First-principles data

4H-SiC (space group P63mc), Sc on Si's site, on the quasi-cubic site of Si, net spin 1 μB at charge 0 and 0 μB at charge -1 | HISS | mass-weighted lattice relaxation ΔQ between the 0 and -1 charge states: 1.10 amu^½ Å | largest shift in atomic position between the relaxed 0 and -1 charge states: 0.14 angstrom
interstitial O near the interface of amorphous Al2O3 on amorphous InGaZnO4, 0.5 Å into the amorphous InGaZnO4 from interface 1, bonded to 1 O at charge +2, bonded to 2 Ga + 1 Zn at charge -2 | HSE06 hybrid DFT (remark: one site in one model; a metastable level; the glass itself may hold the carrier; includes a wider rearrangement of the stack; the defect moves or rebonds away from this site; this method missed its lab check; includes rebonding) | 1D configuration coordinate offset ΔQ, charge states 0/-1: 23.2 amu^½ Å
monoclinic HfO<sub>2</sub> (space group P2<sub>1</sub>/c), phosphorus incorporated on the hafnium sublattice (P<sub>Hf</sub>), total spin moment of 1 μB in the 0 charge state and 0 μB in the -1 charge state | r2SCAN meta-GGA (remark: one charge is never the lowest (negative U)) | mass-weighted lattice relaxation ΔQ between the 0 and -1 charge states: 2.10 amu^½ Å | largest shift in atomic position between the relaxed 0 and -1 charge states: 0.13 angstrom
HfZrO<sub>4</sub> (space group Pc), gallium incorporated on the hafnium sublattice (Ga<sub>Hf</sub>), total magnetic moment 2 μB for q = +1 and 1 μB for q = 0, metastable configuration at q = +1 | r2SCAN meta-GGA (remark: the same atoms are lower as another defect; one charge would lose its carrier to a band) | mass-weighted lattice relaxation ΔQ between the +1 and 0 charge states: 2.04 amu^½ Å | largest shift in atomic position between the relaxed +1 and 0 charge states: 0.09 angstrom
α-quartz SiO<sub>2</sub>, boron incorporated on the silicon sublattice adjacent to a vacant oxygen site (B<sub>Si</sub>–Va<sub>O</sub>), total magnetic moment 0 μB for q = +1 and 1 μB for q = 0, metastable configuration at q = 0 | HSE06 hybrid DFT | mass-weighted lattice relaxation ΔQ between the +1 and 0 charge states: 9.90 amu^½ Å | largest shift in atomic position between the relaxed +1 and 0 charge states: 0.98 angstrom
InGaZnO4 (space group P2/m), W on In's site, with its cations ordered, on the In site with 6 O neighbours at a mean 2.19 Å, net spin 1 μB at charge +2 and 2 μB at charge +1 | HISS | mass-weighted lattice relaxation ΔQ between the +2 and +1 charge states: 1.94 amu^½ Å | largest shift in atomic position between the relaxed +2 and +1 charge states: 0.13 angstrom
a-HfO<sub>2</sub>/a-In<sub>3</sub>GaZn<sub>2</sub>O<sub>8</sub> interface with a nearby oxygen vacancy, layer: amorphous HfO<sub>2</sub>, distance from interface 1: 1.1 Å, bonded atoms: 2 Hf + 1 Zn | HSE06 hybrid DFT (remark: one site in one model; one charge is only metastable; a lower structure may be missing; this method missed its lab check; includes rebonding) | 1D configuration coordinate offset ΔQ, charge states +2/0: 20.3 amu^½ Å
α-Al<sub>2</sub>O<sub>3</sub> (space group R-3c), ruthenium incorporated on the aluminum sublattice (Ru<sub>Al</sub>), total spin moment of 1 μB in the -4 charge state and 0 μB in the -5 charge state | r2SCAN meta-GGA (remark: one charge is never the lowest (negative U); an unsure charge correction) | mass-weighted lattice relaxation ΔQ between the -4 and -5 charge states: 1.86 amu^½ Å | largest shift in atomic position between the relaxed -4 and -5 charge states: 0.22 angstrom
monoclinic Ga<sub>2</sub>O<sub>3</sub>, oxygen divacancy (Va<sub>O</sub>–Va<sub>O</sub>), 3-fold Ga-coordinated O site (mean distance 1.91 Å) and 3-fold Ga-coordinated O site (mean distance 1.87 Å), total magnetic moment 0 μB for q = +2 and 1 μB for q = +1 | HISS (remark: one charge is never the lowest (negative U)) | mass-weighted lattice relaxation ΔQ between the +2 and +1 charge states: 4.95 amu^½ Å | largest shift in atomic position between the relaxed +2 and +1 charge states: 0.52 angstrom
β-Si3N4 (space group P63/m), Pd on Si's site, net spin 1 μB at charge -3 and 0 μB at charge -4 | HSE06 hybrid DFT (remark: an unsure charge correction) | mass-weighted lattice relaxation ΔQ between the -3 and -4 charge states: 3.72 amu^½ Å | largest shift in atomic position between the relaxed -3 and -4 charge states: 0.32 angstrom
Si, substitutional carbon atom adjacent to a substitutional zinc atom (C<sub>Si</sub>–Zn<sub>Si</sub>), total spin moment of 2 μB in the 0 charge state and 1 μB in the -1 charge state | HSE06 hybrid DFT (remark: the spin is unsure) | mass-weighted lattice relaxation ΔQ between the 0 and -1 charge states: 1.47 amu^½ Å | largest shift in atomic position between the relaxed 0 and -1 charge states: 0.10 angstrom
wurtzite GaN (space group P63mc), Ru on Ga's site, net spin 1 μB at charge +2 and 0 μB at charge +1 | DD-r2SCAN | mass-weighted lattice relaxation ΔQ between the +2 and +1 charge states: 1.06 amu^½ Å | largest shift in atomic position between the relaxed +2 and +1 charge states: 0.06 angstrom
wurtzite AlN (space group P63mc), N on Al's site, net spin 1 μB at charge -3 and 0 μB at charge -4, in a metastable form at charge -3 | r2SCAN meta-GGA (remark: an unsure charge correction) | mass-weighted lattice relaxation ΔQ between the -3 and -4 charge states: 4.86 amu^½ Å | largest shift in atomic position between the relaxed -3 and -4 charge states: 0.82 angstrom
interstitial O near the a-HfO<sub>2</sub>/a-InGaZn<sub>4</sub>O<sub>7</sub> interface, a-InGaZn<sub>4</sub>O<sub>7</sub>, distance to interface 1: 7.1 Å, bonded neighbors at q = 0: 1 In, 1 O, 1 Zn, at q = -2: 1 Ga, 1 In, 1 Zn | HSE06 hybrid DFT (remark: one site in one model; the glass itself may hold the carrier; the defect moves or rebonds away from this site; not converged with the cell's size; this method missed its lab check; includes rebonding) | 1D configuration coordinate offset ΔQ, charge states 0/-2: 16.1 amu^½ Å
diamond-cubic Ge (space group Fd-3m), Ru on Ge's site, net spin 0 μB at charge 0 and 1 μB at charge -1 | HISS | mass-weighted lattice relaxation ΔQ between the 0 and -1 charge states: 3.08 amu^½ Å | largest shift in atomic position between the relaxed 0 and -1 charge states: 0.13 angstrom
GaAs, vacant gallium site (Va<sub>Ga</sub>), total spin moment of 3 μB in the 0 charge state and 2 μB in the -1 charge state | DD-r2SCAN (remark: the spin is unsure) | mass-weighted lattice relaxation ΔQ between the 0 and -1 charge states: 3.61 amu^½ Å | largest shift in atomic position between the relaxed 0 and -1 charge states: 0.28 angstrom
near-interface V_O in a SiO<sub>2</sub>/Si<sub>3</sub>N<sub>4</sub> stack, layer: amorphous SiO<sub>2</sub>, distance from interface 2: 4.1 Å, bonded atoms: 2 Si | HSE06 hybrid DFT (remark: one site in one model; not converged with the cell's size; this method missed its lab check; includes rebonding) | 1D configuration coordinate offset ΔQ, charge states +2/+1: 7.9 amu^½ Å